Simulation summary

Formula	Space group	Case	Functional	Remark	Result	lab value
BiZrO4(01-1) slab	P-1, No. 2	-	DFT (r2SCAN)	-	ionization potential 6.1 eV	-
La2InO2(107) slab	I4/mmm, No. 139	-	DFT (r2SCAN)	-	surface energy 0.8 J/m²	-
SnGeS2	Pmc2_1, No. 26	-	the study of doping limits (r2SCAN+rVV10, against HSE06's band edges)	-	p-type doping limit above the valence-band top -0.22 eV; n-type doping limit below the conduction-band bottom 0.44 eV	-
zirconium pentatelluride	Cmcm, No. 63	non-spin-polarized	r2SCAN+D4	-	density 5.87 g/cm³; states at Fermi level 0.023 per eV per atom	ZrTe5 (Cmcm): density 6.079 g/cm³ (298 K, pycnometry)
Er2FeGa8	P4/mmm, No. 123	-	DFT (r2SCAN)	-	bulk modulus 82 GPa	-
Cu2SnTe3(101) slab	Imm2, No. 44	-	RPBE	relaxed again to a volume 9% larger than its try's	adsorption energy of OH by RPBE 0.32 eV; adsorption energy of OOH by RPBE 3.73 eV; adsorption energy of OH less that of OOH by RPBE -3.411 eV	-
Fe3C-type Pt3Si	-	-	DFT (r2SCAN)	-	shear modulus 49 GPa; Young's modulus 136 GPa	-
Ba2Mg15Al2(22-1) slab	C2/m, No. 12	-	r2SCAN+rVV10	-	surface energy 0.8 J/m²	-
SrGeO4H2	I-42d, No. 122	-	hybrid DFT (HSE06)	-	volume 11 Å³ per atom	-
KNd2AgS4	Cmcm, No. 63	-	r2SCAN+rVV10, without spin-orbit coupling, at 300 K	-	density-of-states mass of the electrons 1.38 mₑ; density-of-states mass of the holes 1.14 mₑ	-
Ho2RuIr3(10-12) slab	P6_3/mmc, No. 194	-	DFT (r2SCAN)	-	work function 3.6 eV	-
Sc16Cu32AuGa15	Im-3m	no spin	DFT (r2SCAN)	-	volume 14 Å³ per atom	-